First-principles data

amorphous 50.4Ta₂O₅–36.1GeO₂–13.5BaO (mol%) / r2SCAN+rVV10 (remark: a learned potential made the glass; this method failed its lab check; its conductivities tend to be low) / κAF(300 K): 0.612 W m-1 K-1 / thermal diffusivity (300 K): 0.287 mm²/s
amorphous 67.9SnO₂–13.1In₂O₃–13.1ZnO–6Ga₂O₃ (mol%) / r2SCAN+rVV10 (remark: a learned potential made the glass; this method failed its lab check; its conductivities tend to be low) / κAF(300 K): 0.821 W m-1 K-1 / thermal diffusivity (300 K): 0.324 mm²/s
amorphous 68.3ZnO–16.1Al₂O₃–8.1In₂O₃–7.5SiO₂ (mol%) / r2SCAN+rVV10 (remark: a learned potential made the glass; this method failed its lab check; its conductivities tend to be low) / κAF(300 K): 0.738 W m-1 K-1 / thermal diffusivity (300 K): 0.292 mm²/s
amorphous La53Ti35Y12 oxide / r2SCAN+rVV10 (remark: a learned potential made the glass; this method failed its lab check; its conductivities tend to be low) / κAF(300 K): 0.773 W m-1 K-1 / thermal diffusivity (300 K): 0.344 mm²/s
amorphous In69Sn19W7Mg5 oxide / r2SCAN+rVV10 (remark: a learned potential made the glass; this method failed its lab check; its conductivities tend to be low) / κAF(300 K): 0.733 W m-1 K-1 / thermal diffusivity (300 K): 0.304 mm²/s
amorphous Si₇₈H₂₂ (2.140 g/cc) / r2SCAN+rVV10 (remark: a learned potential made the glass; this method failed its lab check; its conductivities tend to be low) / κAF(300 K): 0.595 W m-1 K-1 / thermal diffusivity (300 K): 0.350 mm²/s
amorphous 53ZrO₂–47TiO₂ (mol%) / r2SCAN+rVV10 (remark: a learned potential made the glass; this method failed its lab check; its conductivities tend to be low) / κAF(300 K): 1.05 W m-1 K-1 / thermal diffusivity (300 K): 0.410 mm²/s
amorphous Sb38Ge24Se38 / r2SCAN+rVV10 (remark: a learned potential made the glass; this method failed its lab check; its conductivities tend to be low) / κAF(300 K): 0.161 W m-1 K-1 / thermal diffusivity (300 K): 0.118 mm²/s
amorphous Si53C30H10N7 at 2.502 g/cm³ / r2SCAN+rVV10 (remark: a learned potential made the glass; this method failed its lab check; its conductivities tend to be low) / κAF(300 K): 0.949 W m-1 K-1 / thermal diffusivity (300 K): 0.493 mm²/s
amorphous 50PbO–50TeO₂ (mol%) / r2SCAN+rVV10 (remark: a learned potential made the glass; this method failed its lab check; its conductivities tend to be low) / κAF(300 K): 0.364 W m-1 K-1 / thermal diffusivity (300 K): 0.193 mm²/s
amorphous Ge₁₇As₈Se₇₅ / r2SCAN+rVV10 (remark: a learned potential made the glass; this method failed its lab check; its conductivities tend to be low) / κAF(300 K): 0.132 W m-1 K-1 / thermal diffusivity (300 K): 0.104 mm²/s
amorphous Al40Si40Ca20 oxynitride with 28% N / r2SCAN+rVV10 (remark: a learned potential made the glass; this method failed its lab check; its conductivities tend to be low) / κAF(300 K): 1.03 W m-1 K-1 / thermal diffusivity (300 K): 0.488 mm²/s